formula	symmetry	functional	result
monoclinic C2 Cr1 Y2	C2/m, No. 12	r²SCAN	average Y Bader charge 1.68 e; average Cr Bader charge 0.53 e; average C Bader charge -1.95 e
monoclinic La6 Pd2 Ru1	P2_1/c, No. 14	r²SCAN	average La Bader charge 0.90 e; average Ru Bader charge -1.78 e; average Pd Bader charge -1.80 e